{"formula": "TiHf2TaSe8", "sg": "#12", "case": "Se-site Sb (next to 1 Hf and 2 Ta), on 1 of 24 sublattice sites", "xc": "HSE06+D3(BJ)", "density of states N(E) averaged over approximately EF ± 0.4 eV [states/eV per atom]": 0.254}
{"formula": "Pt2Sn3", "sg": "#194", "case": "Pt-site Fe, with 8.33% iron", "xc": "PBEsol+DMFT", "largest local d moment surviving at long times in the paramagnet [μB]": 1.119, "largest instantaneous d-electron local moment [μB]": 1.981}
{"formula": "BaSr2CrF8", "sg": "#2", "xc": "MACE-MPA-0 (machine-learned potential)", "remark": "without LO-TO splitting", "ω_max(Γ) [cm^-1]": 479}
{"formula": "HfTi2Sb (001) surface", "sg": "#63", "case": "5.9-Å-thick slab", "xc": "PET-MAD-S 1.6 (machine-learned potential)", "γ_surf [J/m²]": 1.91}